DFT results

r2SCAN+rVV10 run on AlInP₂ [I4̄2d, No. 122], temperature: 300 finished: lattice thermal conductivity along the most conductive direction at 300 K (BTE, r2SCAN) = 28.61 W/m·K, isotropic average of the lattice thermal conductivity tensor at 300 K without isotopic disorder (phonon Boltzmann equation, r2SCAN meta-GGA) = 28.47 W/m·K, relative weight of four-phonon processes in the scattering of heat-conducting phonons at 300 K (r2SCAN Boltzmann transport) = 8.0 %, Λ_50 at 300 K (phonon BTE, r2SCAN) = 853.5 nm, κ_lat along the a axis at 300 K from the phonon Boltzmann equation in r2SCAN = 28.33 W/m·K, b-axis κ_l at T = 300 K obtained by solving the BTE with the r²SCAN functional = 28.33 W/m·K
r2SCAN run on CdCu₂O₄ [I4₁/a, No. 88], temperature: 300 finished: lattice thermal conductivity along the most conductive direction at 300 K (BTE, r2SCAN) = 10.58 W/m·K, isotropic average of the lattice thermal conductivity tensor at 300 K without isotopic disorder (phonon Boltzmann equation, r2SCAN meta-GGA) = 9.20 W/m·K, relative weight of four-phonon processes in the scattering of heat-conducting phonons at 300 K (r2SCAN Boltzmann transport) = 5.8 %, Λ_50 at 300 K (phonon BTE, r2SCAN) = 47.7 nm, κ_lat along the a axis at 300 K from the phonon Boltzmann equation in r2SCAN = 8.34 W/m·K, b-axis κ_l at T = 300 K obtained by solving the BTE with the r²SCAN functional = 8.34 W/m·K
r2SCAN run on Lu2CrTh3O12 [Cmmm], temperature: 300 finished: lattice thermal conductivity along the most conductive direction at 300 K (BTE, r2SCAN) = 7.16 W/m·K, isotropic average of the lattice thermal conductivity tensor at 300 K without isotopic disorder (phonon Boltzmann equation, r2SCAN meta-GGA) = 5.51 W/m·K, relative weight of four-phonon processes in the scattering of heat-conducting phonons at 300 K (r2SCAN Boltzmann transport) = 7.3 %, Λ_50 at 300 K (phonon BTE, r2SCAN) = 16.4 nm, κ_lat along the a axis at 300 K from the phonon Boltzmann equation in r2SCAN = 7.16 W/m·K, b-axis κ_l at T = 300 K obtained by solving the BTE with the r²SCAN functional = 7.09 W/m·K
r2SCAN+rVV10 run on SnSb₂Te₄ [R3̄m, No. 166], temperature: 300 finished: lattice thermal conductivity along the most conductive direction at 300 K (BTE, r2SCAN) = 1.48 W/m·K, isotropic average of the lattice thermal conductivity tensor at 300 K without isotopic disorder (phonon Boltzmann equation, r2SCAN meta-GGA) = 1.19 W/m·K, relative weight of four-phonon processes in the scattering of heat-conducting phonons at 300 K (r2SCAN Boltzmann transport) = 11.9 %, Λ_50 at 300 K (phonon BTE, r2SCAN) = 7.7 nm
r2SCAN run on TaBO4 [I41/amd], temperature: 300, grain: 1000 finished: lattice thermal conductivity along the most conductive direction at 300 K (BTE, r2SCAN) = 52.05 W/m·K, isotropic average of the lattice thermal conductivity tensor at 300 K without isotopic disorder (phonon Boltzmann equation, r2SCAN meta-GGA) = 46.27 W/m·K, relative weight of four-phonon processes in the scattering of heat-conducting phonons at 300 K (r2SCAN Boltzmann transport) = 2.3 %, Λ_50 at 300 K (phonon BTE, r2SCAN) = 185.7 nm, κ_lat along the a axis at 300 K from the phonon Boltzmann equation in r2SCAN = 43.13 W/m·K, b-axis κ_l at T = 300 K obtained by solving the BTE with the r²SCAN functional = 43.13 W/m·K
r2SCAN run on zincblende AlN, temperature: 300, grain: 20 finished: lattice thermal conductivity along the most conductive direction at 300 K (BTE, r2SCAN) = 312.83 W/m·K, isotropic average of the lattice thermal conductivity tensor at 300 K without isotopic disorder (phonon Boltzmann equation, r2SCAN meta-GGA) = 313.18 W/m·K, relative weight of four-phonon processes in the scattering of heat-conducting phonons at 300 K (r2SCAN Boltzmann transport) = 2.0 %, Λ_50 at 300 K (phonon BTE, r2SCAN) = 170.2 nm, κ_lat along the a axis at 300 K from the phonon Boltzmann equation in r2SCAN = 312.83 W/m·K, b-axis κ_l at T = 300 K obtained by solving the BTE with the r²SCAN functional = 312.83 W/m·K [expt.: AlN (hexagonal, P63mc): thermal conductivity = 285 W/(m K)]
r2SCAN+rVV10 run on Sr4SiBi4 [P-43n], temperature: 300 finished: lattice thermal conductivity along the most conductive direction at 300 K (BTE, r2SCAN) = 1.11 W/m·K, isotropic average of the lattice thermal conductivity tensor at 300 K without isotopic disorder (phonon Boltzmann equation, r2SCAN meta-GGA) = 1.11 W/m·K, relative weight of four-phonon processes in the scattering of heat-conducting phonons at 300 K (r2SCAN Boltzmann transport) = 4.4 %, Λ_50 at 300 K (phonon BTE, r2SCAN) = 32.7 nm, κ_lat along the a axis at 300 K from the phonon Boltzmann equation in r2SCAN = 1.11 W/m·K, b-axis κ_l at T = 300 K obtained by solving the BTE with the r²SCAN functional = 1.11 W/m·K
r2SCAN run on Sn₂Ru₄TiZr [P4/mmm, No. 123], temperature: 300 (remark: without scattering by electrons) finished: lattice thermal conductivity along the most conductive direction at 300 K (BTE, r2SCAN) = 17.93 W/m·K, isotropic average of the lattice thermal conductivity tensor at 300 K without isotopic disorder (phonon Boltzmann equation, r2SCAN meta-GGA) = 21.55 W/m·K, κ_lat along the a axis at 300 K from the phonon Boltzmann equation in r2SCAN = 17.93 W/m·K, b-axis κ_l at T = 300 K obtained by solving the BTE with the r²SCAN functional = 17.93 W/m·K, r2SCAN BTE lattice thermal conductivity along c at 300 K = 17.23 W/m·K
r2SCAN run on ZnGa2GeN4 [Pmn21], temperature: 300 finished: lattice thermal conductivity along the most conductive direction at 300 K (BTE, r2SCAN) = 96.86 W/m·K, isotropic average of the lattice thermal conductivity tensor at 300 K without isotopic disorder (phonon Boltzmann equation, r2SCAN meta-GGA) = 100.85 W/m·K, relative weight of four-phonon processes in the scattering of heat-conducting phonons at 300 K (r2SCAN Boltzmann transport) = 3.4 %, Λ_50 at 300 K (phonon BTE, r2SCAN) = 610.9 nm, κ_lat along the a axis at 300 K from the phonon Boltzmann equation in r2SCAN = 90.59 W/m·K, b-axis κ_l at T = 300 K obtained by solving the BTE with the r²SCAN functional = 90.29 W/m·K
r2SCAN run on Li5BaYCdBiSb3 [P3m1], temperature: 300 finished: lattice thermal conductivity along the most conductive direction at 300 K (BTE, r2SCAN) = 1.22 W/m·K, isotropic average of the lattice thermal conductivity tensor at 300 K without isotopic disorder (phonon Boltzmann equation, r2SCAN meta-GGA) = 1.08 W/m·K, relative weight of four-phonon processes in the scattering of heat-conducting phonons at 300 K (r2SCAN Boltzmann transport) = 14.8 %, Λ_50 at 300 K (phonon BTE, r2SCAN) = 24.4 nm, κ_lat along the a axis at 300 K from the phonon Boltzmann equation in r2SCAN = 1.22 W/m·K, b-axis κ_l at T = 300 K obtained by solving the BTE with the r²SCAN functional = 1.22 W/m·K
r2SCAN run on UPbK₂O₆ [Fm3̄m, No. 225], temperature: 300 finished: lattice thermal conductivity along the most conductive direction at 300 K (BTE, r2SCAN) = 4.12 W/m·K, isotropic average of the lattice thermal conductivity tensor at 300 K without isotopic disorder (phonon Boltzmann equation, r2SCAN meta-GGA) = 4.12 W/m·K, relative weight of four-phonon processes in the scattering of heat-conducting phonons at 300 K (r2SCAN Boltzmann transport) = 22.8 %, Λ_50 at 300 K (phonon BTE, r2SCAN) = 4.8 nm, κ_lat along the a axis at 300 K from the phonon Boltzmann equation in r2SCAN = 4.12 W/m·K, b-axis κ_l at T = 300 K obtained by solving the BTE with the r²SCAN functional = 4.12 W/m·K
r2SCAN run on Be₂La₂SiO₇ [P4̄2₁m, No. 113], temperature: 300 finished: lattice thermal conductivity along the most conductive direction at 300 K (BTE, r2SCAN) = 8.01 W/m·K, isotropic average of the lattice thermal conductivity tensor at 300 K without isotopic disorder (phonon Boltzmann equation, r2SCAN meta-GGA) = 7.49 W/m·K, relative weight of four-phonon processes in the scattering of heat-conducting phonons at 300 K (r2SCAN Boltzmann transport) = 4.4 %, Λ_50 at 300 K (phonon BTE, r2SCAN) = 71.3 nm, κ_lat along the a axis at 300 K from the phonon Boltzmann equation in r2SCAN = 7.21 W/m·K, b-axis κ_l at T = 300 K obtained by solving the BTE with the r²SCAN functional = 7.21 W/m·K